Computed values

## gallium zinc oxide (amorphous, 1 Ga per 1 Zn), Zn atom (bonded to 4 O; 2.42 Å from the defect) at an O vacancy holding one H (charge -1; as H on metal; the missing O was bonded to 2 Ga and 1 Zn; nearest metals Zn at 1.7 Å, Ga at 1.9 Å, Zn at 2.5 Å, Zn at 3.0 Å and Ga at 3.1 Å)
LAK on r2SCAN geometries results
remark: such values missed their lab check; a learned potential made the glass; metals trap two of the electrons; includes a lasting rearrangement of the glass
quadrupole coupling C_Q of ⁶⁷Zn: -15.3 MHz

## HfSiO4 in I41/amd, La on Hf's site, charge 0, spin 1/2, about C1 symmetry, nucleus: Si with 4 O at 1.59 to 1.65 Å, 1.65 Å from the atom with the most spin
PBEsol on HSE06 geometries results
remark: the defect's images may have set the spin's place
net spin on the atom (in its Voronoi cell): -0.005 electrons

## interfacial N dangling bond backed by three Ga, with F added, in Al2O3/Al0.25Ga0.75N(0001), 1.2 Å into the Al0.25Ga0.75N from interface 2, the N face, (000-1), of Al0.25Ga0.75N against Al2O3
HSE results
remark: one site in one model; the passivant doesn't stay bonded at the defect; the defect moves or rebonds away from this site; its depth differs with its charge
net spin moment (charge state -1): 1 μB
length of the F atom's shortest bond, to Al (charge state -1): 1.869 Å
intrinsic atomic orbital (IAO) charge of the F atom (charge state -1): -0.52 e
largest Hirshfeld spin of one atom, on N (charge state -1): 0.77 μB

## HfO2 in Pca21, Ta on Hf's site next to Y on Hf's site, in its lowest form at each charge
HSE results
remark: not checked against measurements
relaxation volume (charge +1, Fermi level at the valence band top): 4.2 Å³
relaxation volume (charge +1, Fermi level at the conduction band bottom): 5.6 Å³

## amorphous In-Ga-Zn oxide (In:Ga:Zn = 4:2:3), In atom (bonded to 5 O; to 6 O without the defect; 2.58 Å from the defect) at an O vacancy holding one H (charge -1; as H on metal; the missing O was bonded to 1 In, 1 Ga and 2 Zn; nearest metals Zn at 1.6 Å, Ga at 1.7 Å, Zn at 2.0 Å, In at 2.6 Å and Zn at 3.2 Å)
HSE06 on r2SCAN geometries results
remark: such values missed their lab check, which had only other elements; a learned potential made the glass; it may ionize in a larger cell; metals trap two of the electrons, and in HSE06 such forms are almost never as stable as charge +1; the sign means little, as η is near 1
quadrupole coupling C_Q of ¹¹⁵In: -218 MHz

## bare (110) surface of RuAl, ordered monolayer of the alkyne C10H18 (R-C≡CH → RCC* + ½ H2, R = octyl), 5.32 molecules per nm², 2 per cell
optB88-vdW on rev-vdW-DF2 geometries results
remark: not checked against measurements; r2SCAN+rVV10's magnetism here may be an artefact
reaction energy per molecule (from the uncoated surface and the gas, negative if favourable): -2.81 eV

## fluorine-assisted abstraction SiH4* + F* → SiH3* + HF* on Ru(0001) precovered with 11.8 F per nm², 1.02 nm² cell
RPBE//rev-vdW-DF2 results
remark: not checked against measurements; an adsorbed state may be short-lived
reaction energy (each species adsorbed separately): -1.24 eV

## CH3CH2CHC adsorbed on Rh(100)
optB88-vdW//rev-vdW-DF2 results
remark: the same calculation in rev-vdW-DF2 missed its lab check
formation energy (against CH4(g) and H2(g)): 2.41 eV

## pristine (001) facet of monoclinic-phase ZrO2, ordered monolayer of the thiol C18H38S (R-SH → RS* + H*, R = octadecyl, H* on a surface anion), 3.73 molecules per nm², 1 per cell
rev-vdW-DF2 results
number of gauche bonds in the tails: 0 per cell
mean number of bonds to the surface: 2 per molecule
mean bond length from the molecule's S to the surface's Zr: 2.79 Å

## titanium diboride in No. 191, Ir_B
PBEsol on r2SCAN geometries results
remark: not checked against measurements; may not be converged with the cell's size
solution energy (against bulk Ir and bulk B): 6.59 eV

## diamond-cubic germanium, Si_Ge-P_Ge complex, at the measured lattice, charge +1, C3v symmetry, local vibrational mode: the 2nd highest of 3, 2-fold degenerate
r²SCAN results
share of the mode's kinetic energy (on the defect's Si): 0.73
share of the mode's kinetic energy (on the defect's P): 0.09
share of the mode's kinetic energy (on a Ge 2.42 Å from the defect's Si, the highest in share of 3 such): 0.05
share of the mode's kinetic energy (on a Ge 2.42 Å from the defect's Si, the 2nd highest in share of 3 such): 0.05
share of the mode's kinetic energy (on a Ge 2.42 Å from the defect's Si, the 3rd highest in share of 3 such): 0.05

## zinc blende gallium arsenide, V_As-N_As complex, charge +1, C1 symmetry, local vibrational mode: the 3rd highest of 3
PBEsol at r2SCAN's lattice results
remark: the cell may be too small
harmonic wavenumber (64-site cell, one k-point): 390 cm-1